InBrF2 (space group No. 9) by r2SCAN+rVV10 -> magnetic moment 0.00 μB per atom
KLiCa2Mg2Mn2V2P6O24 (space group No. 1) by r2SCAN+U -> volume per atom 11.5 A^3/atom
CrB-type CoTh by r2SCAN+rVV10 -> calculated bandgap 0.00 eV
Ti2KS4 (space group No. 11) by DFT-r2SCAN -> ΔEf -1.65 eV per atom
NbNa3Se4 (space group No. 43) by DFT-HSE06 -> calculated bandgap 2.54 eV
Sc2SeS2 (space group No. 71) by DFT-HSE06 -> ΔEf -2.06 eV per atom
Rh2Sb (space group No. 225) by DFT-r2SCAN -> calculated density 10.08 g/cm3, cohesive energy per atom 4.82 eV per atom, DOS(EF) 0.401 per eV per atom
Bi4LiS7 (space group No. 164) by r2SCAN+rVV10 (remark: the magnetic order is undecided) -> magnetic moment 0.03 μB per atom